Calculated properties

4H-SiC (space group P63mc), Pt(Si), 4H polytype, charge -1, spin 3/2, on the hexagonal site of Si, about C3v symmetry, nucleus: Si with 4 C at 1.87 to 1.89 Å, 6.19 Å from the atom with the most spin, mean of 3 alike; HSE06 (remark: the isotropic part lacks core polarization); ²⁹Si Fermi contact term: -2.34 MHz; anisotropic ²⁹Si hyperfine constant b (A∥ = a + 2b): -0.18 MHz
diamond cubic Si (space group Fd-3m), Bi on Si's site next to interstitial N, charge +1, spin 1/2, about Cs symmetry, nucleus: Si with 1 N at 1.76 Å and 3 Si at 2.33 to 2.41 Å, 3.08 Å from the atom with the most spin; DD-PBE0 on HSE06 geometries (remark: sensitive to the k-mesh; the isotropic part lacks core polarization); ²⁹Si Fermi contact term: -55.2 MHz; anisotropic ²⁹Si hyperfine constant b (A∥ = a + 2b): -3.28 MHz